Calculated properties

(100) ordered Hf0.5Zr0.5N surface (Pmmn), 7.9 Å thick layer / DFT (PBE) / workfunction 3.77 eV
(110) ordered Ta0.5Nb0.5C surface (P4/mmm), 8.9 Å thick layer / rev-vdW-DF2 / workfunction 3.91 eV
HfTiSi2 (P21/m), (110) surface, 9.0 Å film / r2SCAN meta-GGA / workfunction 3.34 eV
(100) Au3Bi surface (Pmmn), 9.3 Å thick layer / MS2 / workfunction 4.71 eV
TiSi, (010) film, about 13 Å thick, with Ta for the outermost Ti / DFT (PBE) / workfunction 3.89 eV
(10-10) tungsten mononitride surface (P6_3mc), 10.0 Å thick layer / DFT (PBE) / workfunction 4.74 eV; vs experiment: WN (phase not stated): work function 5 eV
CrCo, film with its surfaces parallel to the (110) planes, thickness ≈ 9 Å, indexed as {100} in the underlying cubic cell, Nb substituted for the outermost Cr / DFT (PBE) (remark: doubtful) / workfunction 3.78 eV
1T-platinum diselenide (P-3m1), ultrathin sheet, 4L / DFT-LDA / workfunction 5.09 eV
θ-TaN (P-6m2), (11-20) surface, 8.8 Å film / rev-vdW-DF2 / workfunction 4.66 eV; vs experiment: TaN (phase not stated): work function 4.3 eV (film, approximate, gate metal)
(110) ordered Hf0.5Ti0.5N surface (P4/mmm), 6.5 Å thick layer / DFT-LDA / workfunction 2.73 eV
(100) Ni2CuSn surface (Ama2), 6.4 Å thick layer / DFT (PBEsol) / workfunction 4.75 eV
MnAl12 (Im-3), (001) surface, 11.1 Å film / WC / workfunction 4.01 eV